First-principles data

* HfCoP [P-62m]: hybrid DFT (HSE06) (remark: doubtful: it includes the strain energy of another functional's geometry) E_f -0.89 eV atom⁻¹
* AgNaSn₂I₆ [R3]: r²SCAN+D3(BJ) (remark: doubtful: it includes the strain energy of another functional's geometry) E_f -0.85 eV atom⁻¹
* CsBiS2 [R3m]: PBEsol+D3(BJ) E_f -0.95 eV atom⁻¹
* Ag2GeS3 [Cmc21]: DFT (LDA) (remark: doubtful: it includes the strain energy of another functional's geometry) E_f -0.25 eV atom⁻¹ [experiment: formation enthalpy = -198 kJ/mol (298 K, EMF)]